1. Se2S in P21, at 4 GPa: r2SCAN+D3(BJ) volume 23 Å³ per atom
2. wurtzite GaAs in P6_3mc, #186, (11-20) in-plane biaxial strain of -1.5%: GFN1-xTB (tight binding) energy relative to the unstrained cell 3.752 meV/atom, mean in-plane stress, positive in tension -1.686 GPa
3. C4H5NO3 in P2_12_12_1, #19, external pressure of 1 GPa: MS1 (remark: doubtful) hole mass (harmonic mean over directions) 6.591 m_e
4. ordered ScTe0.5S0.5 in P4/mmm, #123, at the lattice parameters of Sc2TeSe: PBEsol elastic constant C13 17.41 GPa, elastic constant C33 165.6 GPa, elastic constant C44 17.16 GPa, Poisson's ratio (Hill average) 0.287, longitudinal speed of sound in a polycrystal 4.862 km/s, transverse speed of sound in a polycrystal 2.656 km/s
5. MgCd2Te3 in Cc, #9: HSE06 volume 35 Å³ per atom
6. Sc4SbS2 in Cmcm, #63, (001) biaxial strain, ε_∥ = -4.5%, ε_⊥ = 0: HSE06 density of states within about 0.4 eV of the Fermi level 0.365 states/eV per atom, energy relative to the unstrained cell 59.58 meV/atom, mean in-plane stress, positive in tension -11.61 GPa
7. TiMoSi2C4 in P3m1, #156: PET-OMat-S (machine-learned potential) shear modulus (Hill average) 73.53 GPa, Young's modulus (Hill average) 195.2 GPa, elastic constant C11 318.2 GPa, elastic constant C12 113.8 GPa, elastic constant C13 115.5 GPa, elastic constant C33 373.8 GPa
8. RuZr2N in Immm, #71: MACE-MPA-0 (machine-learned potential) bulk modulus 146 GPa